Computed values

| formula | system | method | remark | result |
|---|---|---|---|---|
| Fe-doped wurtzite GaN with Fe on 16.7% of cation sites | 0 GPa, Ga40Fe8N48 quasirandom supercell, single configuration, one polar domain | DFT-r2SCAN | the same calculation in r2SCAN+rVV10 missed its lab check; an electronic state is unsure | d33 2.8 pm/V; d31 -1.4 pm/V; d15 -2.6 pm/V; d33,f piezo coefficient of a clamped thin film (c-axis direction) 1.95 pm/V |
| antipolar orthorhombic (Pbca) ZrO2 with Sn on 6.25% of the cation sites | clamped to the polar phase's (111) plane at -2% biaxial strain, in its own lowest orientation, one quasi-random Zr30Sn2O64 cell | DFT-PBEsol | not checked against measurements | short lattice constant of the pseudocubic cell 4.992 Å; intermediate pseudo-cubic cell parameter 5.039 Å; longest pseudocubic axis 5.212 Å |